Simulation summary

r2SCAN+rVV10 predicts that the polar Pca2₁ phase of Hf<sub>0.5</sub>Zr<sub>0.5</sub>O<sub>2</sub> with 3.12 cat.% Ba and compensating vacancies on 1.56% of O sites ((001)-oriented film at +1% biaxial strain, single Zr<sub>16</sub>Hf<sub>15</sub>BaO<sub>63</sub> special quasirandom structure) has a mean Bader charge of Zr of 2.69 e.